C_O point defect close to the interface of amorphous Al2O3 on amorphous InGa3Zn2O8, 1.0 Å into the amorphous InGa3Zn2O8 from interface 1 | TASK (remark: one site in one model; the glass itself may hold the carrier; includes a wider rearrangement of the stack; the same calculation in HSE06 missed its lab check) | E_t − E_v (0/-2), a-InGa3Zn2O8: 2.05 eV
C on O's site with added H near the interface of amorphous HfO2 on amorphous InGa3Zn2O8, 1.9 Å into the amorphous InGa3Zn2O8 from interface 1 | HISS (remark: one site in one model; one charge is only metastable; the glass itself may hold the carrier; the same calculation in HSE06 missed its lab check) | E_t − E_v (+1/0), a-InGa3Zn2O8: 4.51 eV